Calculated properties

When the intermediate in the aqueous cleavage of the In-O bond of In(OH)2(H2O)-OZn(OH)(H2O)2 (a cluster model of an oxide of In, Ga, Zn or Sn, such as IGZO or ITO) by HF (3 further explicit waters, etchant at 1 mol/L, a path on which the metal first binds the new group; at this point: with the bond whole and a new group other than water on the metal) is calculated with ωB97M-V/SMD//B3LYP-D4, the In(central)–O(leaving) Wiberg index is 0.38, the IAO-derived charge of the indium center is 1.60 e, the partial charge on the leaving oxygen from intrinsic atomic orbital analysis is -0.98 e and the Wiberg bond order of the new In–F bond is 0.44.